Computed values

Zn2AsI (P3m1) was studied in PET-OMat-S (machine-learned potential), where its volume equals 24.7 Å³/atom.
Within PBEsol, MoCr4NbC6 (P-6m2) is found to have a volume of 9.0 Å³/atom.